Simulation summary

Crystal; Symmetry; Case; Theory; Result
orthorhombic Br9Nb2S4Tl5; Immm; (1 0 0) surface plane; r2SCAN+rVV10; γ_surf 0.20 J/m^2
ilmenite-type manganese metastannate; -; -; HSE06; "calculated lowest direct bandgap 2.46 eV; calculated fundamental gap including spin–orbit effects 2.40 eV"
ThAlGe; Cmcm; -; r2SCAN; surface energy γ of the lowest-energy face in its most stable termination 1.03 J/m^2
Cu2GeS3; Imm2; (101) surface, slab: large; the study of adsorption in BEEF-vdW (on RPBE's structures); standard deviation of the hydrogen adsorption energy over the BEEF-vdW ensemble 0.12 eV
Ca6TiO8; Fm-3m; -; HSE06; magnetic moment per atom 0.00 μB per atom
triclinic Si2Te; P-1; -; r2SCAN+D4; "calculated difference between the minimum direct gap and the fundamental band gap of the freestanding monolayer 0.31 eV; monolayer ionization potential 4.73 eV; vacuum potential step across an isolated monolayer 0.00 eV; calculated Eg(monolayer) − Eg(bulk) 0.65 eV; net magnetic moment per unit area of a freestanding monolayer 0 μB per nm²"
CsBiO2; C2/c; -; a fit to the RPA's screening (on r2SCAN's bands); screening parameter 1.23 Å⁻¹
rhombohedral AsCsNiO4; R-3; -; r2SCAN+U; "maximum magnetic moment on an individual atom 1.72 μ_B; magnetisation μ0M 0.00 T; energy of the lowest non-ferromagnetic order relative to the ferromagnetic state -5 meV per magnetic atom"
Zr13Se24; R-3; -; r2SCAN+rVV10; volume per atom 25.0 A^3/atom
Ni2TiSi; Fm-3m; (110) surface; r2SCAN; r2SCAN-calculated energy of nondissociative adsorption of H2O -1.06 eV
orthorhombic CoNiU; Imma; -; r2SCAN; "G 59 GPa; E-modulus 156 GPa"
monoclinic MoTaTi; C2/m; (2 0 -1) surface plane; RPA, on RPBE's structures; adsorption energy of CO in the random phase approximation -2.21 eV